{"compound": "HgSb4S8", "space_group": "C2/c", "system": "on the r2SCAN+D4 structure", "measured": "electronic permittivity = 7 (livingstonite, 295 K)", "method": "DFT-r2SCAN", "high-frequency relative permittivity": 9.90}
{"compound": "rhombohedral perovskite PrAlO3", "method": "r2SCANh", "high-frequency relative permittivity": 4.13}
{"compound": "magnesite (MgCO3)", "space_group": "R-3c", "method": "DFT (LDA)", "high-frequency relative permittivity": 2.85}